Simulation summary

With r2SCAN+rVV10, we obtain for a single V adatom on the Pt(100) surface (remark: functionals disagree on its spin) a minimum adatom–Pt distance in the ground-state adsorption geometry of 2.39 Å, a zad − z_top(clean) at the lowest-energy site of 1.40 Å, a Bader charge at the most stable site of 1.26 e and an adatom local spin magnetic moment, magnitude, by Hirshfeld analysis at the energetically most favorable site of 1.32 μB.